Computed values

Task: estimate the r²SCAN ΔSCF on r²SCAN+rVV10 geometries result for an O atom (bonded to C; O-C 1.20 Å) of intact adsorbed CoCp(CO)2 on Ir(111) surface with a 1/4 ML (2×2) oxygen overlayer in fcc hollow sites (0.98 nm⁻² coverage) (remark: its lab check passed, but had no case like this; partly dissociated, with a bond stretched by over 18%; at best metastable, as a reacted form is lower; a bond of the surface opens).
Answer: O 1s core-electron binding energy (CEBE) from E_F on a scale anchored to one measured line 529.86 eV

Task: estimate the PBEsol on rescaled r²SCAN geometries result for an unsupported nanowire of diameter 1.64 nm with its axis along [100], made of TaAs (space group I4_1md, #109) (42 atoms per unit cell, composition Ta21As21) (remark: this method missed its lab check on elements' work functions; partly reconstructed from the ideal cut).
Answer: WF 4.02 eV

Task: estimate the G₀W₀@r²SCAN + r²SCAN relaxation energies result for an interstitial As atom (As_i) in sinoite (Si2ON2) (remark: a lower state may be missing; the host's gap may be too narrow; not converged with the cell's size; not checked against measurements).
Answer: (+1/0) defect level above the top of the valence band 3.90 eV and (0/−1) defect level above the top of the valence band 4.55 eV

Task: estimate the r2SCAN result for Mg-Si co-doped wurtzite Al0.75Sc0.25N with 4.17% Mg and 4.17% Si on the cation sites (cell and ions relaxed to zero stress, single Al32Sc12Si2Mg2N48 SQS cell) (remark: the same calculation in r2SCAN+rVV10 missed its lab check).
Answer: in-plane optical dielectric constant (perpendicular to c) 4.78 and ε_∞ parallel to c 5.00

Task: estimate the rev-vdW-DF2//r²SCAN+rVV10 result for the reaction MoO2Cl2 → MoOCl2* + O* at a full inhibitor layer of methanethiol (bound by MeSH → CH3S* + ½ H2; 7.8 per nm²), less one molecule per cell, on clean Mo(110) surface (1.54 nm² surface unit cell) (remark: not checked against measurements; a higher saddle may lie on the way; the inhibitors move aside, over an unknown barrier).
Answer: apparent activation energy relative to the separated reactants -2.23 eV and shift of the transition-state energy by the inhibitor, inhibited less uninhibited surface, each at its best site 2.41 eV

Q: What does rev-vdW-DF2//r²SCAN+rVV10 give for the removal of one surface atom as Si(g) on 4H-SiC(0001), with one H on each top Si atom, after adsorbing 2.0 O per nm² (surface unit cell of 0.98 nm²) (remark: not checked against measurements; a rebuilt layer, which a real surface needn't reach; an upper bound; on the hexagonally stacked one of this polytype's two terraces)?
A: The E_removal (easiest site found, any ligands from the surface) is 11.34 eV.

Task: estimate the r2SCAN result for wurtzite ZnO containing 16.7 at.% magnesium relative to total cations ((0001)-oriented film at -1% biaxial strain, single Zn40Mg8O48 special quasirandom structure, monodomain) (remark: not checked against measurements).
Answer: C11 211 GPa, C12 128 GPa, C13 113 GPa, C33 231 GPa and C44 38 GPa

Task: estimate the HSE06-D3(BJ)//r²SCAN+rVV10 result for the reaction MoO2Cl* + H2 → MoHO2* + HCl on amorphous TiO2 at 4.1 OH per nm² with surface O-MoO2Cl* formed via O-H* + MoO2Cl2 → O-MoO2Cl* + HCl (1.46 nm² surface unit cell) (remark: not checked against measurements; one patch of a glass that a learned potential made; the precursor's own reaction is doubtful).
Answer: E_TS − E_IS, with the adsorbed state as initial state (IS) 1.36 eV, apparent activation energy relative to the separated reactants 1.29 eV, ΔE, separated reactants → adsorbed products 0.60 eV, overall energy change of reaction from isolated reactants to isolated products 1.02 eV and product desorption energy 0.42 eV

Task: estimate the a collision-limit estimate on r²SCAN-D4//PBE0-D3(BJ) result for the gas-phase reaction Sn(CF3)Cl3 → SnCl3 + CF3 (remark: not checked against measurements).
Answer: upper-limit estimate of log10(k_∞ / s⁻¹) at T = 200 °C -3.9, upper-limit estimate of log10(k_∞ / s⁻¹) at T = 300 °C 0.2 and upper-limit estimate of log10(k_∞ / s⁻¹) at T = 400 °C 3.0

Q: What does optB88-vdW//rev-vdW-DF2 give for SiHBr2 adsorbed on Si-terminated C49-TiSi2(021) (axes a < c < b) (remark: the same calculation in rev-vdW-DF2 missed its lab check)?
A: The formation energy referenced to gas-phase HBr, SiH4 and H2 is -2.59 eV.

Task: estimate the ωB97M-V/SMD//B3LYP-D4 with 12 explicit outer waters result for the solution-phase equilibrium [Zn(OH)(H2O)5]⁺ ⇄ [Zn(OH)2(H2O)3] + H⁺ + H2O (solvent: water) (remark: this method missed its lab check; the method's mean absolute error on like measurements is 1.6 log units).
Answer: −log K_a at 25 °C 9.4 and Δ_rG° at 25 °C 53.7 kJ/mol

Task: estimate the RPBE//rev-vdW-DF2 result for MoSi2(102) (space group I4/mmm, #139) (outer planes as cut: Si/Mo/Si/Si at depths of 0.0/0.4/0.9/1.2 Å, axes: 3.2 × 3.2 × 7.9 Å) (remark: not checked against measurements).
Answer: surface energy per unit area 2.1 J/m^2

Q: What does HSE06 on r²SCAN geometries give for an O atom (bonded to 3 In; 3.56 Å from the defect) at an O vacancy (charge +2; the missing O was bonded to 1 In, 1 Ga and 2 Zn; nearest metals In at 2.3 Å, Zn at 2.4 Å, Zn at 2.5 Å, Ga at 2.8 Å and Zn at 3.4 Å) in low-density a-InGaZnO4 model with ρ = 5.24 g·cm⁻³ (remark: such values missed their lab check; a learned potential made the glass)?
A: The electric quadrupole coupling constant C_Q of the O-17 nucleus is 6.93 MHz.

Task: estimate the ωB97X-D3(BJ) result for gaseous Mo(iPrCp)2H2⁻ (doublet, anion of: dihydridobis(isopropylcyclopentadienyl)molybdenum) (remark: the ion is at best metastable).
Answer: zero-point energy E_ZP 9.555 eV

Q: What does CCSD(T)//PBE0-D3(BJ) give for the gas-phase reaction TiCl3(NHEt) → TiHCl3 + HN=CHMe (remark: not checked against measurements)?
A: The ΔH_298K for the reaction is 224.5 kJ/mol.

Task: estimate the DD-r²SCAN result for an Al–H defect pair (Al_Hf–H_i) in monoclinic HfO2 (spin state with total moment 1 μB for defect charge -1 and 0 μB for defect charge -2, metastable form of the defect at charge -1) (remark: one charge is never the lowest (negative U); it has rearranged away from the named sites; the host also self-traps holes; such values missed their lab check).
Answer: vertical optical emission energy, defect to valence band, charge -2 before capture 1.52 eV and Franck-Condon photoionization energy for hole release from charge -1 5.28 eV

Q: What does PBE0-D3(BJ)//ωB97X-D3(BJ) give for the gas-phase ion-pair formation e⁻ + InH2(NHtBu) → InH2⁻ + NHtBu⁺ (rearranged) + e⁻ (remark: not checked against measurements)?
A: The thermochemical onset at 0 K is 6.51 eV.

Task: estimate the r²SCAN+rVV10//rev-vdW-DF2 result for the reaction Ru(tmm)(CO)2* → Ru(CO)2* + tmm* on Ru(0001) precovered with 9.8 O per nm² (1.02 nm² cell, tmm: trimethylenemethane) (remark: the same calculation in rev-vdW-DF2 missed its lab check on clean surfaces' barriers; the layer rearranges into a higher form than its reference, and a lower one may exist; the barrier may be too low, as DFT didn't follow the whole path; DFT didn't follow the whole path).
Answer: activation energy (E_a) relative to the adsorbed reactant state 3.23 eV, E_a,rev (from separately adsorbed products) 4.00 eV and difference in gas-referenced transition-state energy between the covered and clean surfaces (covered − clean) 4.30 eV

Task: estimate the DLPNO-CCSD(T)/CBS//B3LYP-D4 plus ωB97M-V/SMD solvation result for the aqueous-phase F⁻ attack that cleaves the Si–N bond of the SiN_x model cluster Si(OH)3-NH2 (with 4 extra explicit water molecules and 1 M etchant, via an associative route) (remark: this method missed its lab check; ωB97M-V's Si-N barriers are far below those from measured etch rates).
Answer: activation free energy at 25 °C (largest rise from the reactants or any earlier minimum) 44.0 kJ/mol and decadic logarithm of the Eyring–Polanyi rate per bond in s⁻¹ at 25 °C with etchant at 1 mol dm⁻³ 5.1

Task: estimate the r²SCAN+rVV10 with HSE06 band edges result for an interstitial B atom (B_i) in 3R-MoS2 (remark: a lower state may be missing).
Answer: lower end of the stable charge-state range -1 e

Task: estimate the r2SCAN result for a Zn atom (bonded to 4 O; 3.44 Å from the defect) at an O vacancy holding one H (charge +1; as H on metal; the missing O was bonded to 3 Ga and 1 Zn; nearest metals Ga at 1.8 Å, Ga at 2.2 Å, Ga at 2.3 Å, Zn at 2.3 Å and Ga at 2.9 Å) in amorphous In-Ga-Zn oxide (In:Ga:Zn = 1:3:2) (remark: such values missed their lab check; a learned potential made the glass).
Answer: C_Q (e²qQ/h) of ⁶⁷Zn 43.1 MHz and electric field gradient asymmetry parameter 0.23

Task: estimate the r²SCAN ΔSCF on r²SCAN+rVV10 geometries result for a surface Si atom (bonded to 3 O, and to O of the adsorbate; 1.5 Å below the adsorbate-free surface's top heavy atom) beside reacted O2 (turned into CH3O2 (with CH3 from the slab, on Si)) on amorphous SiO2 bearing 4.1 silicon-bound CH3 groups per square nanometer (0.69 nm⁻² coverage) (remark: its lab check passed, but had no case like this; one small patch, and a learned potential made the glass; other products may be lower).
Answer: Si 2p3/2 XPS binding energy referred to the vacuum level of the surface before adsorption and calibrated to a single measured peak 108.06 eV, ΔE_B(Si 2p3/2) relative to the substrate line -0.03 eV, initial-state component of the Si 2p3/2 binding energy shift with respect to the substrate line -0.11 eV and final-state term of ΔE_B(Si 2p3/2) relative to the substrate peak 0.08 eV

Task: estimate the rev-vdW-DF2//r²SCAN+rVV10 result for the etch step (*Si)SiF3 + HF(g) → *SiH + SiF4(g) (HF breaking the last Si-Si back bond; once the site has reacted with 2 F2) on F/Si(110) at a coverage of one F on every top-layer Si atom (1.25 nm² supercell) (remark: not checked against measurements).
Answer: initial-state adsorption energy E_ad (negative for binding) -0.21 eV

Q: What does transition-state theory on HSE06-D3(BJ)//r²SCAN+rVV10 give for dichlorodimethylsilane adsorbed on non-crystalline Si3N4 with 4.3 surface NH2 and 4.3 surface NH per square nanometer (1.16 nm² surface unit cell) (remark: not checked against measurements; one patch of a glass that a learned potential made; the slab has a lower form)?
A: The Arrhenius activation energy of molecular desorption at 250 °C is 0.66 eV, the log10 of the rate coefficient for molecular desorption in s⁻¹ at 150 °C is 9.5, the log10 of the rate coefficient for molecular desorption in s⁻¹ at 250 °C is 11.0, the log10 of the rate coefficient for molecular desorption in s⁻¹ at 350 °C is 12.0 and the log10 of the rate coefficient for molecular desorption in s⁻¹ at 450 °C is 12.7.

Task: estimate the B2GP-PLYP-D3(BJ)//ωB97X-D3(BJ) result for the gas-phase dissociative electron attachment e⁻ + InMe3 → InMe2 + CH3⁻ (remark: not checked against measurements).
Answer: thermochemical onset at 0 K 2.67 eV

Q: What does r²SCAN ΔSCF on r²SCAN+rVV10 geometries give for a C atom (bonded to H and 2 C, and to Ti of the surface; C-C 1.48 Å, C-surface Ti 2.26 Å) of intact adsorbed pyridine on clean TiN(100) slab (0.86 nm⁻² coverage) (remark: its lab check passed, but had no case like this)?
A: The C 1s core-electron binding energy (CEBE) from E_F on a scale anchored to one measured line is 283.89 eV.

Task: estimate the ωB97M-V//ωB97X-D3(BJ) result for the gas-phase DEA reaction InClI + e⁻ → InI + Cl⁻ (remark: not checked against measurements).
Answer: thermochemical onset at 0 K -1.54 eV

Task: estimate the PBEsol ΔSCF on r²SCAN+rVV10 geometries result for a C atom (in C10H10Hf; bonded to H, 2 C and Hf; one of 7 alike) of reacted HfCp2Me2 (split into C10H10Hf (on W) and 2 × CH3 (on W)) on bare W(110) (coverage 0.88 per nm²) (remark: not checked against measurements; other products may be lower).
Answer: core-level C 1s binding-energy shift (relative to C bonded to H, 2 C and Hf in gaseous HfCp2Me2, after adding the adsorbate-free surface's work function) -0.62 eV

Q: What does LAK ΔSCF on r²SCAN geometries give for a metal with a share of the trapped electrons at an O vacancy holding one H (charge -1; with two electrons trapped on metals) in amorphous phase of In-Ga-Zn-O with 1:4:1 cation stoichiometry (remark: not checked against measurements; a learned potential made the glass; some sites may ionize in a larger cell; some sites include a lasting rearrangement of the glass; most sites are probably less stable than at charge +1)?
A: The site-to-site variation (1σ) in the Ga 2p core-level shift across the 7 sites where the atom in question is Ga is 0.40 eV.

Q: What does transition-state theory on optB88-vdW//r²SCAN+rVV10 (no better than guessing on published processes) give for the initial uptake of bis(ethylcyclopentadienyl)ruthenium after the inhibitor butanoic acid (100 Pa; a full layer wherever it stays) on clean Ru(0001) compared with amorphous SiO2 with an OH density of 4.1 nm⁻² (precursor pressure of 10 Pa) (remark: r2SCAN+rVV10 missed its lab check on sticking probabilities; first steps on ideal surfaces, not a film's selectivity; one patch of a glass that a learned potential made; the slab has a lower form; this approach missed its lab check on selectivity; uptake on Ru(0001) is rough; uptake on SiO2 is rough)?
A: The decadic logarithm of the uptake rate ratio r(Ru(0001))/r(SiO2) at 150 °C is -7.7.

Q: What does PBEsol + Landauer transport give for the asymmetric 43.2° grain boundary (5 -8 4)/(-10 -2 1) (Σ35) in fcc Al (remark: the same calculation in r2SCAN missed its lab check; a lower structure may exist)?
A: The ASR (area-specific resistance) is 0.324 fΩ m², the ⟨R⟩ for electrons impinging from the (5 -8 4) grain is 32.1 %, the ⟨R⟩ for electrons impinging from the (-10 -2 1) grain is 33.7 % and the Landauer conductance divided by cross-sectional area is 1.014 ×10¹⁵ S/m².

Q: What does CCSD(T)//ωB97X-D3(BJ) give for the gas-phase dissociative electron attachment e⁻ + tBuOH → OtBu⁻ + H (parent molecule: tert-butanol) (remark: not checked against measurements)?
A: The thermochemical onset at 0 K is 2.64 eV.